| Crystal | Space group | Functional | Remark | Result |
|---|---|---|---|---|
| Ga3BNAs3 | Cm | r2SCAN meta-GGA | without LO-TO splitting | highest-frequency Γ mode without LO–TO splitting 800 cm^-1 |
| Pt₃In | I4/mmm | MACE-MPA-0 (machine-learned potential) | without LO-TO splitting | highest-frequency Γ mode without LO–TO splitting 161 cm^-1 |
| VZn₂Al | P4/mmm | DFT (PBEsol) | - | volume 14 Å³ per atom |
| Sn₃Cd₂HgTe₆ | P3m1 | DFT (PBEsol) | - | E_f -0.1 eV/atom |
| Lu₂PbBr₂ | R3̄m | r²SCAN+D3(BJ) | - | minimum optical phonon frequency ω_min at the Γ point (imaginary modes negative) 67.35 cm^-1 |
| ordered BaSe₁.₅S₀.₅ | P1 | mBEEF | doubtful | electron band mass 0.24 m_0 |
| Ti4MoCu3 | P4/mmm | HSE06 hybrid DFT | - | calculated energy band gap 0.0 eV |
| K2WO4 | I-42m | rMGGAC | - | electron band mass 0.75 m_0 |